First-principles data

r²SCAN+rVV10 gives triclinic C14H18N2O5 (space group P-1, triclinic) an average Bader volume per C atom of 8.7 Å³, an average Bader volume per H atom of 5.1 Å³, an average Bader volume per O atom of 16.7 Å³ and an average Bader volume per N atom of 13.3 Å³. r2SCAN gives hexagonal AgZn5 (space group P-62m, hexagonal) a bulk modulus B0 of 101 GPa. r2SCAN predicts that tetragonal Y5PtCu2 (space group I4/mcm, tetragonal) has an orbital-resolved DOS at EF for Y 4d (eV⁻¹ per Y atom) of 1.14, an orbital-resolved DOS at EF for Pt 5d (eV⁻¹ per Pt atom) of 0.17 and an orbital-resolved DOS at EF for Cu 3d (eV⁻¹ per Cu atom) of 0.12. r²SCAN+rVV10 predicts that tetragonal Tl2NbBr4F2 (space group I4/mmm, tetragonal) has a CBM effective mass of 9.70 m_0. r2SCAN gives trigonal Rb3Ho(AsO4)2 (space group P-3m1, trigonal) (remark: 4f levels left out) an energy above hull (E_hull) of 0.0 meV atom⁻¹ and a crystallographic density Dx of 4.83 g/cm³. r2SCAN gives tetragonal Ir3GaAl2 (space group P4/mmm, tetragonal) a Re εr at 633 nm wavelength of 2.5 and an imaginary permittivity ε″ at 633 nm of 15. r²SCAN+U+rVV10 predicts that rhombohedral cesium hexabromotungstate(V) (space group R3m, rhombohedral) has a ΔEf of -0.90 eV atom⁻¹. r2SCAN predicts that rhombohedral Mg2In3 (space group R-3m, rhombohedral) has an elastic constant C11 of 58.6 GPa, an elastic constant C12 of 30.7 GPa, an elastic constant C13 of 42.4 GPa, an elastic constant C33 of 70.2 GPa, an elastic constant C44 of 23.2 GPa and an elastic constant C14 of 0.4 GPa. r²SCAN+rVV10 predicts that hexagonal Sr2NiCuSb2 (space group P-6m2, hexagonal) has a worst-axis resistivity scaling figure of merit ρ0 × λ of 165 ×10⁻¹⁶ Ω m². r2SCAN predicts that tetragonal HfRuIr6 (space group P4/mmm, tetragonal) has a Ru quadrupolar coupling magnitude of 22.9 MHz and a position of the highest-frequency peak in the ruthenium NQR spectrum of 6.88 MHz. r2SCAN gives tetragonal Mg2Pd5GaSi2 (space group P4/mbm, tetragonal) a CIELAB lightness L* of 80, an a* coordinate in CIELAB color space of -6, a CIELAB b* (+ yellow, − blue) of 9 and a chroma C* of 10. r²SCAN+rVV10 gives monoclinic Cs2MgPu2S6 (space group C2/m, monoclinic) a net magnetic moment μ of 0.73 μB per atom. r²SCAN+rVV10 shifted to the HSE06 gap gives trigonal RbErMgCl6 (space group P-31c, trigonal) (remark: 4f levels left out) a direct absorption edge (α = 1 μm⁻¹) of 6.98 eV, a theoretical optical absorption onset relative to Eg of 0.04 eV, a direct absorption edge (α = 10 μm⁻¹) of 7.07 eV, a coefficient of direct absorption for 589 nm light of 0.00 per μm and a photovoltaic efficiency limit of a 0.5 μm film from direct optical transitions of 0.0 %. r2SCAN gives orthorhombic calcium selenogallate (space group Fddd, orthorhombic) an energy separation between the two highest valence bands of 0.00 eV. r2SCAN gives SrPd (space group P63/mmc) an average interband dielectric loss factor ε″ over the 800–2500 nm band of 17. r2SCAN predicts that orthorhombic WRu2Ir (space group Ama2, orthorhombic) has a worst-axis resistivity scaling figure of merit ρ0 × λ of 11.9 ×10⁻¹⁶ Ω m².